Q: What does r2SCAN give for tetragonal La$_{2}$Au$_{4}$Ge$_{3}$Bi (P-4m2)?
A: The principal EFG component V$_{zz}$ at the La site is 3.65 ×10²¹ V/m², the La quadrupolar asymmetry parameter η$_{Q}$ is 0.29, the modulus of the lanthanum nuclear quadrupole coupling e²Qq/h is 18.2 MHz, the frequency of the uppermost La NQR line is 3.87 MHz, the principal EFG component V$_{zz}$ at the Bi site is -35.4 ×10²¹ V/m² and the Bi quadrupolar asymmetry parameter η$_{Q}$ is 0.00.

Task: estimate the r2SCAN+rVV10 result for monoclinic KLiLa$_{2}$Br$_{8}$ (P2/m).
Answer: m$_{e}$* (DOS) 17 m_e, effective density of states in the conduction band at room temperature 1.8e+21 cm⁻³, energy separation between the two lowest conduction bands 0.07 eV, effective hole mass 3.9 m_e, valence-band density-of-states effective mass 7.4 m_e and valence-band effective DOS at room temperature 5e+20 cm⁻³

Q: What does r2SCAN+rVV10 give for rhombohedral Pb$_{3}$Bi$_{2}$Po$_{2}$S$_{4}$ (R-3m)?
A: The minimum Pb–S interatomic distance is 2.98 Å, the minimum Bi–S interatomic distance is 3.01 Å and the minimum Bi–Po interatomic distance is 3.10 Å.

Task: estimate the r2SCAN result for Ca2Ni (Cmcm).
Answer: 3d orbital population per Ni atom (occupied states) 9.1 and normalized first moment of the occupied Ni 3d projected density of states about E$_{F}$ -1.59 eV

Q: What does r2SCAN give for orthorhombic La$_{2}$CuN (Cmcm)?
A: The modulus of the nitrogen nuclear quadrupole coupling e²Qq/h is 0.997 MHz and the frequency of the uppermost N NQR line is 0.770 MHz.

Task: estimate the r2SCAN+U result for tetragonal GaV$_{2}$O$_{6}$ (P4$_{2}$nm).
Answer: Bader partial charge averaged over Ga sites 2.05 e, Bader partial charge averaged over V sites 2.33 e and Bader partial charge averaged over O sites -1.12 e

Q: What does HSE06 give for trigonal NaSrCeF$_{6}$ (P3)?
A: The maximum magnitude of the atomic-sphere moment μ(Ce) is 0.95 μ_B.

Task: estimate the r2SCAN result for tetragonal FeCo$_{15}$Ni$_{4}$ (P4/mmm).
Answer: Fe local moment 2.91 μ_B

Task: estimate the r2SCAN result for orthorhombic Ti$_{3}$NiIr$_{2}$GaAl$_{2}$ (Amm2).
Answer: intensity reflection coefficient at 450 nm 55 %, intensity reflection coefficient at 550 nm 54 %, intensity reflection coefficient at 633 nm 56 % and intensity reflection coefficient at 650 nm 57 %

Q: What does r2SCAN give for Ca6PtAu5 (Cmmm)?
A: The N(E$_{F}$) with SOC is 0.59 per eV per atom.

Q: What does r2SCAN give for AgZn3 (P63/mmc)?
A: The ⟨ε$_{2}$^inter⟩ (800–2500 nm) is 9.3.

Q: What does r2SCAN give for BaPd2Ag (R-3m)?
A: The DOS at the Fermi level is 0.32 per eV per atom.